Ti4Zr5 [P6/mmm, no. 191] | r2SCAN | shear modulus: 47 GPa | Young's modulus: 121 GPa
WC-type ZrSe [P-6m2] | r2SCAN | volume: 20.1 Å³/atom
ZnAgPSe4 [I-4, no. 82], (211) face | r²SCAN+rVV10 | surface energy: 0.43 J/m2
Sc6CuS8 [Fm-3m, no. 225] | r²SCAN+rVV10 | net moment: 0.00 μB/atom
Mo2NaRbO4 [R-3m, no. 166], temperature: 300 | r²SCAN+U (remark: without scattering by spins) | lattice thermal conductivity in its best direction at 300 K by the Boltzmann equation in r2SCAN+U: 18.07 W/(m K) | mean lattice thermal conductivity with one isotope of each element at 300 K by the Boltzmann equation in r2SCAN+U: 14.43 W/(m K) | lattice thermal conductivity along a at 300 K by the Boltzmann equation in r2SCAN+U: 18.07 W/(m K) | lattice thermal conductivity along b at 300 K by the Boltzmann equation in r2SCAN+U: 18.07 W/(m K) | lattice thermal conductivity along c at 300 K by the Boltzmann equation in r2SCAN+U: 4.78 W/(m K)
MnZnS2 [P-4m2, no. 115] | HSE06 | net moment: 0.00 μB/atom
Nb3TeIBr3Cl3 [P-3m1, no. 164] | r²SCAN+rVV10 | energy of formation: -1.23 eV/atom
delafossite copper scandium oxide [R-3m, no. 166] | r²SCAN+U, quasi-harmonic to first order | thermal expansion along c at 300 K by r2SCAN+U: 0.1 10⁻⁶/K
Zn3GeP2Se2 [I-42d, no. 122] | r²SCAN+rVV10 | lattice thermal conductivity in its best direction at 300 K by the Boltzmann equation in r2SCAN: 10.79 W/(m K)
HgCuTeI [Pmma, no. 51], gap: HSE06, wavelength: 589, thickness: 30 | HSE06 (with r²SCAN's spin-orbit coupling added) | calculated band gap with spin-orbit coupling: 1.84 eV | calculated excess of the least direct gap over the band gap with spin-orbit coupling: 0.01 eV
antifluorite disodium oxide, temperature: 300, grain: 20, mass of: Na, mass: 6.9 | Boltzmann equation in the hybrid HSE06, with Na's mass set to 6.9 | mean lattice thermal conductivity in grains of 20 nm at 300 K by the Boltzmann equation in HSE06, with one element's mass changed: 6.69 W/(m K)
NbTi6CN6 [R3m, no. 160] | r2SCAN | density: 5.79 g/cm³ | energy above competing phases: 25 meV/atom | cohesive energy: 6.79 eV/atom | states at Fermi level: 0.43 per eV per atom
Co4Mn4SbAs3 [P-43m, no. 215] | r2SCAN | shear modulus: 65 GPa | Young's modulus: 163 GPa
Pd5Au2O8 [P41212], (111) surface | PBEsol | surface energy: 1.01 J/m2
Y5SrP2S4 [P-3m1, no. 164] | r2SCAN | calculated band gap: 0.00 eV
beryllium selenate [C222_1, no. 20] | r²SCAN+rVV10 | lattice thermal conductivity along a at 300 K by the Boltzmann equation in r2SCAN: 6.59 W/(m K) | lattice thermal conductivity along b at 300 K by the Boltzmann equation in r2SCAN: 6.05 W/(m K) | lattice thermal conductivity along c at 300 K by the Boltzmann equation in r2SCAN: 8.20 W/(m K) | free path beyond which half of the heat is carried at 300 K by the Boltzmann equation in r2SCAN: 28.6 nm | mean lattice thermal conductivity with one isotope of each element at 300 K by the Boltzmann equation in r2SCAN: 6.99 W/(m K) | share of the heat-carrying phonons' scattering that is by four-phonon collisions at 300 K by the Boltzmann equation in r2SCAN: 26.5 %
nitrosyl hexafluorophosphate [R3, no. 146] | r²SCAN+rVV10 | density: 2.81 g/cm³ | energy above competing phases: -27 meV/atom | cohesive energy: 3.96 eV/atom
AgHg2InS4 [I-42m] | r2SCAN | bulk modulus: 59 GPa
CdAlSiAs3 [C2221] | HSEsol | calculated band gap: 1.82 eV
AgInS2 [R-3m] | an independent-particle absorption spectrum (r²SCAN+rVV10, shifted to HSE06's gap) | calculated height of the onset of absorption above the band gap: 0.92 eV | birefringence at 589 nm: 0.178 | refractive index at 589 nm: 2.67; vs experimental value: AgInS2 (chalcopyrite, I-42d): refractive index = 2.5
NiSmB4 [Pbam, no. 55] | r2SCAN | energy of formation: -0.51 eV/atom
Al38CdHfSb40 [P-42m, no. 111] | r²SCAN+rVV10 | volume: 29.4 Å³/atom
GaY2Si2 [Immm, no. 71], spin-orbit: if heavy | phonons alone in r²SCAN, at 300 K | phonon-limited resistivity at 300 K in r2SCAN, with any correction for spin-orbit coupling: 27.34 μΩ cm | mean free path of electrons at 300 K in r2SCAN, with any correction for spin-orbit coupling: 6.3 nm
RuBe3 [Pmma] | Meep, on r²SCAN with the gap of HSE06 | contrast of the mask's dense lines: 95.6 % | mask's difference in best focus between two pitches: 6.3 nm